α-cristobalite SiO2(101) slab bearing 4.9 single silanols (≡Si-OH) per square nanometer of surface, band of the O-H stretch of weakly hydrogen-bonded OH bonded to Si (2 modes per cell) at the reacting site after the step O-H* + HfCl4 → O-HfCl3* + HCl, cell area 1.6 nm²; rev-vdW-DF2 (remark: such values missed their lab check in r2SCAN+rVV10; the product may have lower forms); intensity-weighted harmonic frequency ΣI_iω_i/ΣI_i: 3644 1/cm